According to PET-OMAD-S (machine-learned potential), Li5Mg3 [Cmmm] (remark: doubtful: the cell and its end members may not have kept one structure) has an enthalpy of mixing ΔH_mix with respect to pure P63/mmc magnesium and P63/mmc lithium of -40.62 meV per atom.
According to revPBE, the Li-Mg compound Li7Mg [#187] (remark: doubtful: it includes the strain energy of another functional's geometry) has an enthalpy of mixing ΔH_mix with respect to pure P63/mmc magnesium and P63/mmc lithium of -14.54 meV per atom.